Computed values

TASK on r2SCAN+rVV10 geometries predicts that a T-phase (P4mm) BaTiO₃ (001) layer between two grounded Al (001) contacts (17 cation planes thick, ending in TiO2, fcc Al strained to fit the film, abrupt single-domain model) (remark: not checked against measurements; carriers spilled into the film in r2SCAN+rVV10, so barriers and fields reflect a pinned band edge, not the interface) has an out-of-plane electric field in the film (negative if it opposes the polarization) of 0.0 MV/cm.
LDA on r2SCAN+rVV10 geometries predicts that a T-phase (P4mm) PbTiO₃ (001) layer between two grounded V (001) contacts (thickness 17 cation planes, terminated by TiO₂, body-centered cubic vanadium strained to match the ferroelectric, abrupt junctions, single-domain state) (remark: not checked against measurements; the electrode is strained by up to 7.9%; sensitive to the k-mesh; carriers spilled into the film in r2SCAN+rVV10, so barriers and fields reflect a pinned band edge, not the interface) has an out-of-plane electric field in the film (negative if it opposes the polarization) of -0.9 MV/cm.
LDA on r2SCAN+rVV10 geometries gives a shorted capacitor of tetragonal (P4mm) BaTiO3 (001) between SrO-ended SrRuO3(001) electrodes (17 cation planes thick, ending in TiO2, cubic perovskite SrRuO3 strained to fit the film, abrupt single-domain model, with Al in place of all the outermost cations at its top interface, polarized toward the top interface, reached by spontaneous reversal from the opposite polarity) (remark: not checked against measurements; sensitive to spin) an out-of-plane electric field in the film (negative if it opposes the polarization) of -0.2 MV/cm.
PBEsol on r2SCAN+rVV10 geometries gives a shorted capacitor of wurtzite Al0.67Sc0.33N (0001) between Ti-ended TiN(111) electrodes (8 cation planes thick, ordered alloy with zigzag chains of the rarer cation, rock-salt TiN strained to fit the film, single domain, with 1/3 N added for each outermost cation at its top interface, polarized toward the top interface) (remark: not checked against measurements; the electrode is strained by up to 5.6%) an out-of-plane electric field in the film (negative if it opposes the polarization) of 4.9 MV/cm.
RPBE on r2SCAN+rVV10 geometries gives a (001)-oriented ferroelectric KNbO₃ film (P4mm) sandwiched between short-circuited TiC(001) electrodes (17 cation planes thick, ending in NbO2, rock-salt TiC strained to fit the film, abrupt single-domain model) (remark: not checked against measurements; the electrode is strained by up to 8.1%; sensitive to the k-mesh; carriers spilled into the film in r2SCAN+rVV10, so barriers and fields reflect a pinned band edge, not the interface) an out-of-plane electric field in the film (negative if it opposes the polarization) of -1.0 MV/cm.
RPBE on r2SCAN+rVV10 geometries gives a short-circuited TiB₂(0001)/Hf₀.₅Zr₀.₅O₂(001)/TiB₂(0001) capacitor with a polar Pca2_1 film and Ti-terminated electrodes (8 cation planes in the ordered alloy film, lattice mismatch taken up by straining the AlB₂-type TiB₂, sharp-interface monodomain model, polarization relative to the cubic fluorite parent) (remark: not checked against measurements; a band edge is near the Fermi level in r2SCAN+rVV10, so carriers may spill into the film) an out-of-plane electric field in the film (negative if it opposes the polarization) of -3.1 MV/cm.
RPBE on r2SCAN+rVV10 geometries gives a polar Pca2_1 Hf₀.₅Zr₀.₅O₂(001) slab between the (110) faces of two molybdenum electrodes shorted together (8 cation planes thick, ordered alloy, bcc Mo strained to fit the film, abrupt single-domain model, polarization counted from cubic fluorite, with W in place of all the outermost cations and 1 O added for each outermost cation at its top interface, polarized away from the top interface) (remark: not checked against measurements; the film became distorted at an interface) an out-of-plane electric field in the film (negative if it opposes the polarization) of -3.8 MV/cm.
RPBE on r2SCAN+rVV10 geometries gives a polar Pca2_1 ZrO₂(001) slab between the (110) faces of two tungsten electrodes shorted together (single-domain ferroelectric 6 cation planes thick, misfit taken up by straining bcc W, abrupt interfaces, taking P = 0 for cubic fluorite) (remark: not checked against measurements; the film is so thin that its interfaces distort its middle) an out-of-plane electric field in the film (negative if it opposes the polarization) of 1.2 MV/cm.
r2SCAN+rVV10 predicts that a polar Pca2_1 Hf₀.₅Zr₀.₅O₂(001) slab between the (110) faces of two tungsten electrodes shorted together (t = 8 cation layers, ordered alloy, bcc W strained to film, monodomain, abrupt interfaces, P = 0 for cubic fluorite, +1/2 F per outermost cation at top interface, P up (toward top)) (remark: not checked against measurements) has an out-of-plane electric field in the film (negative if it opposes the polarization) of 1.5 MV/cm.
PBEsol on r2SCAN+rVV10 geometries predicts that a T-phase (P4mm) PbTiO₃ (001) layer between two grounded Cr (001) contacts (thickness 17 cation planes, terminated by TiO₂, body-centered cubic chromium strained to match the ferroelectric, abrupt junctions, single-domain state) (remark: not checked against measurements; carriers spilled into the film in r2SCAN+rVV10, so barriers and fields reflect a pinned band edge, not the interface) has an out-of-plane electric field in the film (negative if it opposes the polarization) of -1.4 MV/cm.
r2SCAN+rVV10 predicts that a shorted MIM structure with nickel-terminated NiAl(001) plates and a (001)-oriented P4mm PbTiO₃ insulator (film: 17 cation layers, termination: TiO₂, electrodes: NiAl (CsCl prototype) strained to the film, model: abrupt single-domain) (remark: not checked against measurements; carriers spilled into the film in r2SCAN+rVV10, so barriers and fields reflect a pinned band edge, not the interface) has an out-of-plane electric field in the film (negative if it opposes the polarization) of -3.5 MV/cm.
self-consistent HSE06 on r2SCAN+rVV10 geometries gives a wurtzite-structured Al₀.₆₇Sc₀.₃₃N(0001) thin film with tungsten-terminated WN(0001) top and bottom electrodes shorted together (8 cation layers thick, ordered alloy with zigzag minority-cation chains, NiAs-type WN strained to match the film, abrupt interfaces, single domain) (remark: not checked against measurements; a hybrid is unreliable in the metal) an out-of-plane electric field in the film (negative if it opposes the polarization) of 5.7 MV/cm.
r2SCAN+rVV10 gives a shorted capacitor of polar (Pca21) HfO2 (111) between Si-ended CoSi2(111) electrodes (6 cation planes thick, fluorite-type CoSi2 strained to fit the film, abrupt single-domain model, polarization counted from cubic fluorite) (remark: not checked against measurements; the electrode is strained by up to 5.3%) an out-of-plane electric field in the film (negative if it opposes the polarization) of 2.0 MV/cm.
TASK on r2SCAN+rVV10 geometries predicts that a shorted parallel-plate capacitor made of (0001)-oriented WZ AlN and (111)-oriented, titanium-terminated TiC electrodes (8 cation monolayers, single-domain state, abrupt contacts to rs-TiC strained onto the film) (remark: not checked against measurements) has an out-of-plane electric field in the film (negative if it opposes the polarization) of 5.6 MV/cm.
PBEsol on r2SCAN+rVV10 geometries predicts that a shorted parallel-plate capacitor made of (0001)-oriented WZ GaN and (111)-oriented, silicon-terminated CoSi₂ electrodes (film thickness 8 cation planes, fluorite CoSi₂ electrodes strained to the film, sharp interfaces, single domain) (remark: not checked against measurements; an electrode reconstructed; a band edge is near the Fermi level in r2SCAN+rVV10, so carriers may spill into the film) has an out-of-plane electric field in the film (negative if it opposes the polarization) of 4.5 MV/cm.
LDA on r2SCAN+rVV10 geometries predicts that a shorted capacitor of wurtzite AlN (0001) between Hf-ended HfN(111) electrodes (8 cation planes thick, rock-salt HfN strained to fit the film, abrupt single-domain model) (remark: not checked against measurements) has an out-of-plane electric field in the film (negative if it opposes the polarization) of 8.8 MV/cm.
r2SCAN+rVV10 predicts that a shorted capacitor of tetragonal (P4mm) PbZr0.5Ti0.5O3 (001) between VO2-ended SrVO3(001) electrodes (17 cation planes thick, ending in PbO, ordered alloy, cubic perovskite SrVO3 strained to fit the film, abrupt single-domain model) (remark: not checked against measurements; sensitive to spin; a band edge is near the Fermi level in r2SCAN+rVV10, so carriers may spill into the film) has an out-of-plane electric field in the film (negative if it opposes the polarization) of -3.7 MV/cm.
TASK on r2SCAN+rVV10 geometries gives a shorted capacitor of tetragonal (P4mm) PbTiO3 (001) between Rh(001) electrodes (17 cation planes thick, ending in TiO2, fcc Rh strained to fit the film, abrupt single-domain model) (remark: not checked against measurements; carriers spilled into the film in r2SCAN+rVV10, so barriers and fields reflect a pinned band edge, not the interface) an out-of-plane electric field in the film (negative if it opposes the polarization) of -3.7 MV/cm.
RPBE on r2SCAN+rVV10 geometries predicts that a short-circuited metal-ferroelectric-metal capacitor of P4mm BaTiO₃(001) with IrO₂-terminated SrIrO₃(001) as the metal (film: 17 cation layers, termination: BaO, electrodes: SrIrO₃ (cubic perovskite) strained to the film, model: abrupt single-domain) (remark: not checked against measurements; a band edge is near the Fermi level in r2SCAN+rVV10, so carriers may spill into the film) has an out-of-plane electric field in the film (negative if it opposes the polarization) of -2.3 MV/cm.
RPBE on r2SCAN+rVV10 geometries predicts that a shorted capacitor of polar (Pca21) Hf0.5Zr0.5O2 (111) between Ru(0001) electrodes (6 cation planes thick, ordered alloy, hcp Ru strained to fit the film, abrupt single-domain model, polarization counted from cubic fluorite, with La in place of all the outermost cations and 1/2 O removed for each outermost cation at its top interface, polarized away from the top interface) (remark: not checked against measurements) has an out-of-plane electric field in the film (negative if it opposes the polarization) of -3.3 MV/cm.
PBEsol on r2SCAN+rVV10 geometries predicts that a shorted capacitor of tetragonal (P4mm) PbTiO3 (001) between RuO2-ended SrRuO3(001) electrodes (17 cation planes thick, ending in PbO, at -1% biaxial strain, cubic perovskite SrRuO3 strained to fit the film, abrupt single-domain model) (remark: not checked against measurements; sensitive to spin; carriers spilled into the film in r2SCAN+rVV10, so barriers and fields reflect a pinned band edge, not the interface) has an out-of-plane electric field in the film (negative if it opposes the polarization) of -4.0 MV/cm.
LDA on r2SCAN+rVV10 geometries predicts that a metal-ferroelectric-metal stack of (001)-oriented Pca2_1 Hf₀.₅Zr₀.₅O₂ and Si-terminated CoSi₂(001) at zero bias (8 cation planes thick, ordered alloy, fluorite-type CoSi2 strained to fit the film, abrupt single-domain model, polarization counted from cubic fluorite, with 1 O removed for each outermost cation at its top interface, polarized toward the top interface) (remark: not checked against measurements; the electrode is strained by up to 5.1%) has an out-of-plane electric field in the film (negative if it opposes the polarization) of -3.8 MV/cm.
TASK on r2SCAN+rVV10 geometries gives a short-circuited Al(111)/wurtzite Al₀.₆₇Sc₀.₃₃N(0001)/Al(111) capacitor (tFE = 6 cation layers, ordered alloy (minority-cation zigzag chains), Al (fcc) strained to the FE, abrupt interfaces, single domain) (remark: not checked against measurements; the film is so thin that its interfaces distort its middle; an electrode reconstructed) an out-of-plane electric field in the film (negative if it opposes the polarization) of 1.9 MV/cm.
TASK on r2SCAN+rVV10 geometries gives a shorted MIM structure with rhodium-terminated RhAl(001) plates and a (001)-oriented P4mm PbTiO₃ insulator (film: 17 cation layers, termination: PbO, electrodes: RhAl (CsCl prototype) strained to the film, model: abrupt single-domain) (remark: not checked against measurements; the electrode is strained by up to 7.8%) an out-of-plane electric field in the film (negative if it opposes the polarization) of -1.1 MV/cm.
RPBE on r2SCAN+rVV10 geometries gives a T-phase (P4mm) PbZr₀.₅Ti₀.₅O₃ (001) layer between two grounded Al (001) contacts (17 cation planes thick, ending in PbO, ordered alloy, fcc Al strained to fit the film, abrupt single-domain model) (remark: not checked against measurements; an electrode reconstructed) an out-of-plane electric field in the film (negative if it opposes the polarization) of -2.1 MV/cm.
RPBE on r2SCAN+rVV10 geometries predicts that a short-circuited Ir(111)/wurtzite Al₀.₆₇Sc₀.₃₃N(0001)/Ir(111) capacitor (tFE = 8 cation layers, ordered alloy (minority-cation zigzag chains), Ir (fcc) strained to the FE, abrupt interfaces, single domain) (remark: not checked against measurements) has an out-of-plane electric field in the film (negative if it opposes the polarization) of 2.4 MV/cm.
RPBE on r2SCAN+rVV10 geometries predicts that a polar Pca2_1 HfO₂(001) slab between the (111) faces of two rhodium electrodes shorted together (8-cation-layer monodomain film, abrupt interfaces, face-centered cubic rhodium strained to match, cubic fluorite as the polarization reference) (remark: not checked against measurements; the electrode is strained by up to 5.8%) has an out-of-plane electric field in the film (negative if it opposes the polarization) of 2.2 MV/cm.
RPBE on r2SCAN+rVV10 geometries predicts that a short-circuited TiN(111)/Hf₀.₅Zr₀.₅O₂(001)/TiN(111) capacitor with a polar Pca2_1 film and Ti-terminated electrodes (8 cation planes thick, ordered alloy, rock-salt TiN strained to fit the film, abrupt single-domain model, polarization counted from cubic fluorite, with 1 O added for each outermost cation at its top interface, polarized away from the top interface) (remark: not checked against measurements; the film became distorted at an interface) has an out-of-plane electric field in the film (negative if it opposes the polarization) of -5.3 MV/cm.
PBEsol on r2SCAN+rVV10 geometries predicts that a shorted capacitor of wurtzite Al0.67Sc0.33N (0001) between Pt(111) electrodes (8 cation planes thick, ordered alloy with zigzag chains of the rarer cation, fcc Pt strained to fit the film, abrupt single-domain model, with 1/3 H added for each outermost cation at its top interface, polarized toward the top interface) (remark: not checked against measurements) has an out-of-plane electric field in the film (negative if it opposes the polarization) of 1.4 MV/cm.
PBEsol on r2SCAN+rVV10 geometries predicts that ferroelectric orthorhombic (Pca2_1) Hf₀.₅Zr₀.₅O₂(111) sandwiched between short-circuited Cr(111) electrodes (tFE = 6 cation layers, cation-ordered, Cr (bcc) strained to the FE, abrupt interfaces, single domain, P referenced to Fm-3m fluorite) (remark: not checked against measurements; the electrode is strained by up to 6.0%; sensitive to spin) has an out-of-plane electric field in the film (negative if it opposes the polarization) of 2.4 MV/cm.
r2SCAN+rVV10 predicts that a shorted capacitor of wurtzite AlN (0001) between Si-ended CoSi2(001) electrodes (8 cation planes thick, fluorite-type CoSi2 strained to fit the film, abrupt single-domain model) (remark: not checked against measurements; an electrode reconstructed) has an out-of-plane electric field in the film (negative if it opposes the polarization) of 6.7 MV/cm.
LDA on r2SCAN+rVV10 geometries predicts that a shorted MIM structure with ruthenium-terminated RuAl(001) plates and a (001)-oriented P4mm PbTiO₃ insulator (film: 17 cation layers, termination: TiO₂, electrodes: RuAl (CsCl prototype) strained to the film, model: abrupt single-domain) (remark: not checked against measurements; the electrode is strained by up to 8.0%; carriers spilled into the film in r2SCAN+rVV10, so barriers and fields reflect a pinned band edge, not the interface) has an out-of-plane electric field in the film (negative if it opposes the polarization) of -2.2 MV/cm.